First-principles data

DFT (r2SCAN) predicts that the (111) facet of YTaN$_{2}$ (#62) has an E$_{vac}$ − E$_{F}$ of 3.2 eV.
DFT (r2SCAN) predicts that the (211) facet of cubic perovskite BaMoO$_{3}$ (#221) has an E$_{vac}$ − E$_{F}$ of 3.3 eV.
DFT (r2SCAN) gives the (120) facet of Sc$_{5}$Te$_{4}$ (#87) an E$_{vac}$ − E$_{F}$ of 3.2 eV.
DFT (r2SCAN) predicts that the (310) facet of Mo$_{2}$MnB$_{2}$ (#127) has an E$_{vac}$ − E$_{F}$ of 4.3 eV.
DFT (r2SCAN) gives the (110) facet of TaCu$_{3}$ (#225) an E$_{vac}$ − E$_{F}$ of 4.6 eV.
DFT (r2SCAN) gives the (20$\bar{1}$) facet of Ag$_{2}$Au$_{2}$In (#15) an E$_{vac}$ − E$_{F}$ of 4.6 eV.
DFT (r2SCAN) predicts that the (0001) surface of Mn5Ge3 (P63/mcm) has an E$_{vac}$ − E$_{F}$ of 4.0 eV.
DFT (r2SCAN) predicts that the (010) facet of MnP-type RhGe has an E$_{vac}$ − E$_{F}$ of 4.6 eV.
DFT (r2SCAN) predicts that the (331) surface of IrSn2 (Fm-3m) has an E$_{vac}$ − E$_{F}$ of 4.5 eV.
DFT (r2SCAN) gives the (118) facet of TiGa$_{2}$ (#141) an E$_{vac}$ − E$_{F}$ of 4.3 eV.
DFT (r2SCAN) predicts that the (100) facet of Y$_{2}$ZnSi$_{3}$ (#70) has an E$_{vac}$ − E$_{F}$ of 4.1 eV.
DFT (r2SCAN) predicts that the (221) facet of HfZn$_{2}$Sn (#123) has an E$_{vac}$ − E$_{F}$ of 4.1 eV.
DFT (r2SCAN) gives the (113) facet of Co$_{8}$Pt$_{3}$ (#12) an E$_{vac}$ − E$_{F}$ of 5.1 eV.
DFT (r2SCAN) gives the (101) facet of Th$_{2}$B$_{2}$C$_{3}$ (#58) an E$_{vac}$ − E$_{F}$ of 2.7 eV.
DFT (r2SCAN) gives the (10$\bar{1}$1) facet of NdTh (#166) an E$_{vac}$ − E$_{F}$ of 3.2 eV.
DFT (r2SCAN) predicts that the (112) surface of FePt6Zn (P4/mmm) has an E$_{vac}$ − E$_{F}$ of 5.3 eV.
DFT (r2SCAN) predicts that the (110) facet of Nb$_{3}$Al$_{2}$ (#139) has an E$_{vac}$ − E$_{F}$ of 4.8 eV.
DFT (r2SCAN) gives the (212) facet of Fe$_{3}$Rh (#123) an E$_{vac}$ − E$_{F}$ of 4.2 eV.
DFT (r2SCAN) gives the (130) surface of Ti3Be2Si3 (Cmcm) an E$_{vac}$ − E$_{F}$ of 4.4 eV.
DFT (r2SCAN) gives the (021) facet of Pr$_{2}$Ni$_{3}$Ge$_{5}$ (#72) (NSP calculation) an E$_{vac}$ − E$_{F}$ of 4.0 eV.
DFT (r2SCAN) gives the (010) surface of MnPd5 (Cmmm) an E$_{vac}$ − E$_{F}$ of 4.9 eV.
DFT (r2SCAN) predicts that the (116) facet of YFe$_{2}$Si$_{2}$ (#139) has an E$_{vac}$ − E$_{F}$ of 4.0 eV.
DFT (r2SCAN) predicts that the (211) facet of fluorite-type PtIn$_{2}$ has an E$_{vac}$ − E$_{F}$ of 4.2 eV.
DFT (r2SCAN) gives the (511) surface of LaNiGe3 (Cmmm) (no spin) an E$_{vac}$ − E$_{F}$ of 4.0 eV.